{"compound": "clean RuAl(110) surface", "system": "C atom (bonded to 2 H and C, and to Ru of the surface) of intact adsorbed C2H4, 1.00 nm⁻² coverage", "method": "r²SCAN+rVV10", "bond length C-H [Å]": 1.08, "bond length C-C [Å]": 1.44, "bond length C-Ru (to the surface) [Å]": 2.15, "height above the adsorbate-free surface's top heavy atom [Å]": 2.3}
{"compound": "AlMeCl2 adsorbed on a free monolayer of MoS2", "system": "adsorbed as the whole molecule, 0.72 per square nanometre", "method": "r²SCAN+rVV10", "deformation energy of the surface [eV]": 0.02, "deformation energy of the adsorbate [eV]": 0.22, "interaction energy of the deformed adsorbate and surface [eV]": -0.88, "nonlocal dispersion term of the adsorption energy [eV]": -0.35}
{"compound": "isolated neutral Zn–Xe atom pair", "system": "most stable electronic state found within the spin-unrestricted approach", "method": "scalar-relativistic r²SCAN", "expectation value of S² (1.3 Å apart)": 0.00, "expectation value of S² (1.4 Å apart)": 0.00, "expectation value of S² (1.5 Å apart)": 0.00, "expectation value of S² (1.6 Å apart)": 0.00, "expectation value of S² (1.8 Å apart)": 0.00, "expectation value of S² (2 Å apart)": 0.00}
{"compound": "gas-phase reaction AlMe2(SiMe3) → AlMe2 + SiMe3", "method": "ωB97M(2)//PBE0-D3(BJ)", "remark": "not checked against measurements", "bond dissociation enthalpy at 298 K [kJ/mol]": 287.1}
{"compound": "polar tetragonal (P4mm) PbTiO3(001) slab between the (001) faces of two short-circuited platinum electrodes", "system": "17 cation planes thick, ending in TiO2, fcc Pt strained to fit the film, abrupt single-domain model, planes counted from the interface that the polarization points away from", "method": "r²SCAN+rVV10", "remark": "not checked against measurements", "density of states at the Fermi level in cation plane 7 [per eV per cation]": 2.8e-06, "density of states at the Fermi level in cation plane 8 [per eV per cation]": 1.4e-07, "density of states at the Fermi level in cation plane 9 [per eV per cation]": 3.4e-06, "density of states at the Fermi level in cation plane 10 [per eV per cation]": 8.8e-07, "density of states at the Fermi level in cation plane 11 [per eV per cation]": 5.1e-05, "density of states at the Fermi level in cation plane 12 [per eV per cation]": 1.4e-05}
{"compound": "isolated neutral Ni–Y atom pair", "system": "state: lowest found, energy reference: free atoms", "method": "scalar-relativistic PBE0", "remark": "not checked against measurements", "interaction energy (2 Å apart) [eV]": -1.824}
{"compound": "ZrSi2", "space_group": "#63", "system": "silicon atoms randomly occupying zirconium lattice sites, c = 2.9/100 per lattice site, or 9% relative to Zr sites only", "method": "LDA on PBEsol geometries", "remark": "many defects may have changed form on relaxing", "density of states at the Fermi level [states/(eV atom)]": 0.19}
{"compound": "P-substituted 4H-SiC (P63mc, 6.25% of C atoms replaced, dopant density 3.0×10²¹ cm⁻³)", "system": "neutral dopant in a periodic supercell, hexagonal site with 4 Si neighbors, undoped r2SCAN lattice parameters, 3m site symmetry, without SOC", "method": "HSE06 on r²SCAN geometries", "remark": "not checked against measurements; another form is close in energy, and other methods may prefer it; its carriers are neither clearly free nor bound; the conduction band edge is ill-defined", "shift on doping of the fourth-lowest level into which the conduction band edge splits [eV]": 0.152, "spectral weight of the fourth-lowest level into which the conduction band edge splits [%]": 19}
{"compound": "H interstitial near the interfaces of ZrO2 on SiO2 on Si(001)", "system": "depth 6.5 Å in Si at interface 1 (top (001) Si face against SiO2), bonded to 2 Si in charge state +1 and to 1 Si in charge state -1", "method": "DFT-HSE06", "remark": "one site in one model; this method missed its lab check", "isotropic Si-29 hyperfine coupling of the atom with the most spin (charge state 0) [MHz]": -124.3}
{"compound": "gaseous SnCl2(thf)⁺", "system": "doublet, cation of: dichloro(tetrahydrofuran)tin", "method": "ωB97X-D3(BJ)", "Sn-Cl distance (center to ligand) [Å]": 2.283, "Sn-O distance [Å]": 2.111, "Cl-Sn-Cl angle [degrees]": 115, "smallest Cl-Sn-O angle [degrees]": 98, "largest Cl-Sn-O angle [degrees]": 99}
{"compound": "wurtzite Al0.67Sc0.33N with Mg on 8.33% of the cation sites and Hf on 8.33% of the cation sites", "system": "stress-free, one quasi-random Al24Sc16Hf4Mg4N48 cell", "method": "DFT-HSE06", "remark": "not checked against measurements", "lattice constant a [Å]": 3.355, "lattice constant c [Å]": 4.926}
{"compound": "aqueous cleavage of the Si-N bond of Si(OSi(OH)3)(OH)2-NHSiH3 (a cluster model of nitride with silica on it) by H3PO4", "system": "1 M etchant, 3 more waters treated explicitly, associative channel", "method": "LC-ωPBE-D3(BJ)/SMD//B3LYP-D4", "remark": "this method missed its lab check; the change with temperature is unreliable; ωB97M-V's Si-N barriers are far below those from measured etch rates", "log10 of the Eyring rate per bond in s⁻¹ (80 °C, 1 mol/L of etchant)": 6.7, "log10 of the Eyring rate per bond in s⁻¹ (160 °C, 1 mol/L of etchant)": 5.6}
{"compound": "elementary step Mo(OH)Cl2* → Mo(OH)Cl* + Cl* on β-Mo2N(001) (Mo/N termination)", "method": "rev-vdW-DF2", "remark": "this method puts whole depositions too far uphill", "reaction energy (each species adsorbed separately) [eV]": -0.21}
{"compound": "amorphous gallium zinc oxide with an atomic Ga:Zn ratio of 2:1", "system": "O atom (neighbours Ga at 1.85 Å (which has 4 O), Ga at 1.86 Å (4 O), Ga at 1.93 Å (3 O); 3.13 Å from the defect) at an O vacancy (charge 0; the missing O was bonded to 3 Ga; nearest metals Ga at 1.4 Å, Ga at 1.6 Å, Ga at 2.3 Å, Ga at 3.4 Å and Zn at 3.4 Å)", "method": "HSE06 ΔSCF on r²SCAN geometries", "remark": "not checked against measurements; a learned potential made the glass", "core-level O 1s binding-energy shift (relative to its element's mean in the defect-free film) [eV]": 0.29}
{"compound": "HCOOH on Cl/Mo(110) at an Cl precoverage of 5.3 atoms/nm²", "system": "1.12 nm² of surface per periodic cell", "method": "RPBE//rev-vdW-DF2", "remark": "the same calculation in rev-vdW-DF2 missed its lab check on clean surfaces; the layer rearranges into a higher form than its reference, and a lower one may exist", "adsorption energy (negative if bound) [eV]": 0.10, "change in adsorption energy from the clean surface (positive if weaker) [eV]": 0.77}
{"compound": "rock salt AlN with Sc on 20.8% of the cation sites", "system": "stress-free, one quasi-random Al38Sc10N48 cell", "method": "r²SCAN+rVV10", "volume per cation site [Å³]": 17.84}
{"compound": "antiparallel bilayer of SnSe2 on HfSe2 with its upper layer shifted 5/6 of the cell's long diagonal from AbC CbA stacking", "system": "sites lettered from the bottom, anions in capitals, strained to a common lattice, AbC AcB is at 1/3", "method": "r²SCAN+rVV10", "remark": "not checked against measurements", "energy relative to AbC AcB stacking [meV per unit cell]": 48.62, "interlayer spacing between the facing atomic planes [Å]": 3.525, "electrostatic potential step (vacuum above minus below) [mV]": 19.1}
{"compound": "amorphous In-Ga-Zn-O (In:Ga:Zn = 5:1:6)", "system": "In atom (neighbours O at 2.04, 2.08, 2.12, 2.20 and 2.24 Å; nearest metal In at 3.02 Å; 3.03 Å from the defect) at interstitial H (charge 0; as H on metal; nearest metals Zn at 1.7 Å, Zn at 1.7 Å, In at 3.0 Å, Ga at 3.3 Å and Zn at 3.7 Å)", "method": "DFT-r2SCAN", "remark": "a learned potential made the glass; the structure isn't a minimum in HSE06; this form is never the stable one in HSE06", "net s spin on the atom (in its PAW sphere) [electrons]": -0.001, "net p spin on the atom (in its PAW sphere) [electrons]": -0.001, "net d spin on the atom (in its PAW sphere) [electrons]": 0.000}
{"compound": "electron-attachment-induced fragmentation of vapor-phase IrO2(OH) into IrO(OH)⁻ and neutral O", "method": "ωB97M-V//ωB97X-D3(BJ)", "remark": "not checked against measurements", "thermochemical threshold energy at 0 K [eV]": 2.33}
{"compound": "wurtzite AlN", "system": "vanadium atom occupying an aluminum lattice site, neutral defect with 2 unpaired electrons, concentration 1 × 10²⁰ cm⁻³, directionally averaged", "method": "r²SCAN + T-matrix and Boltzmann transport", "remark": "this method missed its lab check; leaves out scattering by the defect's spin or reorientation", "reduction of the lattice thermal conductivity at 300 K [%]": 44, "added thermal resistivity at 300 K [m K/kW]": 2.3}
{"compound": "La- and F-doped o-ZrO2 (Pca2₁), La on 6.25% of cation sites and F on 3.12% of anion sites", "system": "at zero stress, single quasirandom Zr30La2O62F2 supercell without domain walls, tensor axes: 1 long axis, 3 along P (P = 0 in fluorite)", "method": "DFT-PBEsol", "remark": "not checked against measurements", "elastic constant C11 [GPa]": 326, "elastic constant C22 [GPa]": 359, "elastic constant C33 [GPa]": 351, "elastic constant C23 [GPa]": 129, "elastic constant C13 [GPa]": 108, "elastic constant C12 [GPa]": 137}
{"compound": "the reactant complex of the gas-phase ligand exchange In(CH3)3 + Zn(C2H5)2 → In(C2H5)(CH3)2 + Zn(C2H5)(CH3)", "system": "singlet", "method": "PBE0-D3(BJ)//ωB97X-D3(BJ)", "remark": "not checked against measurements", "enthalpy at 298 K relative to the separated reactants [kJ/mol]": -26.0}
{"compound": "bare Ta(110)", "system": "ordered monolayer of the carboxylic acid C13H26O2 (R-COOH → RCOO* + ½ H2, R = dodecyl), 3.72 molecules per nm², 2 per cell", "method": "BEEF-vdW on rev-vdW-DF2 geometries", "remark": "not checked against measurements; a carboxylate has bent over, and binds through its carbon too", "reaction energy per molecule (from the uncoated surface and the gas, negative if favourable) [eV]": -3.67}
{"compound": "Na2Si2O5 glass", "system": "reaction Na-O + H2O → Na-OH + H-O of one molecule with one Na-O bond, at a representative 2.23 Å Na–O bond, with the attacked Na coordinated by 5 O, and the leaving O by 1 Si and 3 Na at 97°, 97° and 134° to that bond", "method": "r²SCAN on r²SCAN+rVV10 geometries", "remark": "not checked against measurements; a learned potential made the glass; other bonds change too; the search is unsure in glasses with a metal", "energy of the molecule beside the bond before it reacts (relative to the free gas and the empty glass) [eV]": -0.89}